Crystal  Case  Method  Remark  Result
amorphous In-Zn-O with In:Zn = 5:1  O atom (bonded to 4 In; 2.92 Å from the defect) at an O vacancy holding two H (charge 0; as two H on metals; the missing O was bonded to 3 In; nearest metals In at 2.0 Å, In at 2.1 Å, In at 2.3 Å, In at 2.8 Å and In at 3.3 Å)  LAK on r2SCAN geometries  such values missed their lab check; a learned potential made the glass; the sign means little, as η is near 1  ¹⁷O quadrupole coupling constant (C_Q) 1.05 MHz
non-crystalline In–Ga–Zn oxide with [In]:[Ga]:[Zn] = 2:2:1  O atom (bonded to 2 In and 1 Ga; 3.74 Å from the defect) at interstitial H (charge -1; as H on metal; nearest metals In at 1.9 Å, In at 1.9 Å, Zn at 3.0 Å, Ga at 3.3 Å and In at 3.4 Å)  HSE06 on r2SCAN geometries  such values missed their lab check; a learned potential made the glass; usually not the lowest form at this charge  ¹⁷O quadrupole coupling constant (C_Q) 4.16 MHz
amorphous Ga-Zn-O with Ga:Zn = 1:5  O atom (bonded to 1 Ga and 2 Zn; 3.10 Å from the defect) at an O vacancy (charge 0; the missing O was bonded to 1 Ga and 2 Zn; nearest metals Ga at 1.6 Å, Zn at 1.7 Å, Zn at 2.4 Å, Zn at 2.8 Å and Zn at 2.8 Å)  LAK on r2SCAN geometries  such values missed their lab check; a learned potential made the glass  ¹⁷O quadrupole coupling constant (C_Q) -3.98 MHz
a-InGaZnO₄ cooled at a rate of 270 × 10¹² K/s  O atom (bonded to 1 In, 2 Ga and 1 Zn at 1.88 to 2.08 Å), quenched, defect-free, sample ID 4  r2SCAN with semicore states  such values missed their lab check; a learned potential made the glass  ¹⁷O quadrupole coupling constant (C_Q) 2.00 MHz
non-crystalline In–Ga–Zn oxide with [In]:[Ga]:[Zn] = 1:3:2  O atom (bonded to 2 Ga and 2 Zn; to 2 Ga and 1 Zn without the defect; 3.83 Å from the defect) at interstitial H (charge -1; as H on metal; nearest metals Ga at 1.6 Å, Zn at 2.0 Å, Ga at 2.6 Å, Ga at 2.9 Å and Ga at 3.0 Å)  HSE06 on r2SCAN geometries  such values missed their lab check; a learned potential made the glass; usually not the lowest form at this charge; the sign means little, as η is near 1  ¹⁷O quadrupole coupling constant (C_Q) -3.77 MHz
amorphous Ga2O3  O atom (bonded to 3 Ga; 2.40 Å from the defect) (the higher in coupling of 2 such) at an O vacancy holding two H (charge 0; as two H on metals; the missing O was bonded to 4 Ga; nearest metals Ga at 1.8 Å, Ga at 2.1 Å, Ga at 2.2 Å, Ga at 2.3 Å and Ga at 3.2 Å)  HSE06 on r2SCAN geometries  such values missed their lab check; a learned potential made the glass  ¹⁷O quadrupole coupling constant (C_Q) 5.78 MHz
non-crystalline In–Ga–Zn oxide with [In]:[Ga]:[Zn] = 1:1:2  O atom (bonded to 3 In and 1 Zn; 3.22 Å from the defect) at interstitial H (charge -1; as a hydroxyl; nearest metals Zn at 2.4 Å, Zn at 2.5 Å, In at 2.7 Å, Zn at 2.8 Å and Zn at 3.3 Å)  HSE06 on r2SCAN geometries  such values missed their lab check; a learned potential made the glass; metals trap two of the electrons, and in HSE06 such forms are almost never as stable as charge +1; includes a lasting rearrangement of the glass  ¹⁷O quadrupole coupling constant (C_Q) 1.51 MHz
amorphous In-Ga-Zn oxide (In:Ga:Zn = 10:1:1)  O atom (bonded to 4 In at 2.10 to 2.32 Å), defect-free, quenched sample 2  LAK on r2SCAN geometries  such values missed their lab check; a learned potential made the glass  ¹⁷O quadrupole coupling constant (C_Q) -0.99 MHz
amorphous In-Ga-Zn oxide (In:Ga:Zn = 2:1:1)  O atom (bonded to 1 In and 3 Zn; 3.16 Å from the defect) at an O vacancy (charge +2; the missing O was bonded to 3 In and 1 Zn; nearest metals In at 2.4 Å, Zn at 2.5 Å, In at 2.6 Å, In at 2.6 Å and In at 3.4 Å)  LAK on r2SCAN geometries  such values missed their lab check; a learned potential made the glass  ¹⁷O quadrupole coupling constant (C_Q) -3.66 MHz
non-crystalline In–Ga–Zn oxide with [In]:[Ga]:[Zn] = 5:1:3  O atom (bonded to 2 In, 1 Ga and 1 Zn; to 2 In and 1 Ga without the defect; 2.87 Å from the defect) at an O vacancy holding two H (charge 0; as two H on metals; the missing O was bonded to 3 In and 1 Ga; nearest metals Ga at 1.9 Å, In at 2.3 Å, In at 2.3 Å, In at 2.4 Å and In at 3.5 Å)  r²SCAN  such values missed their lab check; a learned potential made the glass  ¹⁷O quadrupole coupling constant (C_Q) 3.22 MHz; electric field gradient asymmetry parameter 0.67
amorphous Ga-Zn-O with Ga:Zn = 5:1  O atom (bonded to 3 Ga; 2.90 Å from the defect) at an O vacancy holding one H (charge -1; as H on metal; the missing O was bonded to 2 Ga and 2 Zn; nearest metals Ga at 1.4 Å, Ga at 1.7 Å, Ga at 2.1 Å, Ga at 3.0 Å and Ga at 3.6 Å)  LAK on r2SCAN geometries  such values missed their lab check; a learned potential made the glass; metals trap two of the electrons, and in HSE06 such forms are almost never as stable as charge +1  ¹⁷O quadrupole coupling constant (C_Q) 6.16 MHz
non-crystalline In–Ga–Zn oxide with [In]:[Ga]:[Zn] = 1:3:6  O atom (bonded to 1 In, 1 Ga and 2 Zn; to 1 Ga and 2 Zn without the defect; 3.04 Å from the defect) at an O vacancy (charge 0; the missing O was bonded to 1 In and 2 Zn; nearest metals Zn at 1.6 Å, Zn at 1.7 Å, In at 1.9 Å, Zn at 3.0 Å and Zn at 3.0 Å)  LAK on r2SCAN geometries  such values missed their lab check; a learned potential made the glass  ¹⁷O quadrupole coupling constant (C_Q) -2.26 MHz
amorphous In-Ga-O with In:Ga = 1:2  O atom (neighbours Ga at 1.89 Å (which has 5 O), Ga at 1.93 Å (5 O), In at 2.05 Å (4 O); 3.0 Å from the defect) at an O vacancy holding two H (charge 0; as two H on metals; the missing O was bonded to 1 In and 2 Ga; nearest metals Ga at 1.9 Å, In at 2.4 Å, In at 3.1 Å, Ga at 3.3 Å and Ga at 3.4 Å)  r²SCAN  such values missed their lab check; a learned potential made the glass; includes a lasting rearrangement of the glass  ¹⁷O quadrupole coupling constant (C_Q) 3.17 MHz; electric field gradient asymmetry parameter 0.42
amorphous In-Ga oxide (In:Ga = 3:1)  O atom (bonded to 1 In and 2 Ga; 3.04 Å from the defect) at an O vacancy holding two H (charge +2; as one H on metal and a hydroxyl; the missing O was bonded to 1 In and 2 Ga; nearest metals Ga at 1.7 Å, Ga at 2.2 Å, In at 2.4 Å, In at 3.2 Å and Ga at 3.4 Å)  LAK on r2SCAN geometries  such values missed their lab check; a learned potential made the glass; includes a lasting rearrangement of the glass  ¹⁷O quadrupole coupling constant (C_Q) 3.09 MHz
non-crystalline In–Ga–Zn oxide with [In]:[Ga]:[Zn] = 1:1:4  O atom (bonded to 4 Zn; 3.22 Å from the defect) at interstitial H (charge -1; as H on metal; nearest metals Zn at 1.6 Å, Zn at 1.8 Å, In at 2.9 Å, Zn at 3.0 Å and In at 3.3 Å)  r²SCAN  such values missed their lab check; a learned potential made the glass; usually not the lowest form at this charge  ¹⁷O quadrupole coupling constant (C_Q) 1.28 MHz; electric field gradient asymmetry parameter 0.40
non-crystalline In–Ga–Zn oxide with [In]:[Ga]:[Zn] = 2:1:3  O atom (bonded to 1 In and 3 Zn at 1.92 to 2.11 Å), quenched, defect-free, sample ID 2  HSE06 on r2SCAN geometries  such values missed their lab check; a learned potential made the glass  ¹⁷O quadrupole coupling constant (C_Q) 2.32 MHz